Calculated properties

rev-vdW-DF2 run on clean Si(111)-2×2 with adatoms, band of the Si-H stretch of SiH bonded to two Cl and Si (one mode per cell) at the reacting site after the step SiH2Cl2(g) → SiHCl2* + H* (at an adatom and the nearest rest atom (bare Si and bare Si)), 1.5 nm² cell (remark: the product may have lower forms) finished: harmonic wavenumber = 2146 cm-1
HSE06 at r2SCAN's lattice run on alpha-Al2O3 in R-3c, Si on Al's site next to Si on Al's site, charge -2, C3 symmetry, local vibrational mode: the 2nd highest of 2 (remark: its lab check passed, but had no case like this; may lie within the host's longitudinal optical band) finished: harmonic wavenumber = 931 cm-1
PBEsol at r2SCAN's lattice run on monoclinic ZrO2 in P21/c, La on Zr's site next to Si on Zr's site, charge -1, C1 symmetry, local vibrational mode: the highest of 3, mainly a stretch of O-Si (remark: its lab check passed, but had no case like this) finished: harmonic wavenumber = 923 cm-1
r2SCAN+rVV10 run on pristine Mo(110), loss peak (mostly the antisymmetric deformation of CH3 bonded to N) in the infrared difference spectrum (after less before, reacting groups only, field normal to the surface, 20 cm-1 line width) of the step NMe2* → MeN=CH2* + H* (earlier: NMe2 is adsorbed alone), 1.1 nm² cell (remark: such values missed their lab check in r2SCAN+rVV10; the product may have lower forms) finished: harmonic wavenumber = 1478 cm-1